Al(NMe2)3 adsorbed on bare Si(100), with buckled dimers (p(2×2)), coverage 0.85 per nm², intact; r2SCAN+rVV10; shortest bond from adsorbate Al to surface Si: 2.43 Å; shortest bond from adsorbate N to surface Si: 1.89 Å; largest change in Al-N bond length on adsorption: 0.299 Å; largest change in C-N bond length on adsorption: 0.044 Å; largest change in C-H bond length on adsorption: -0.010 Å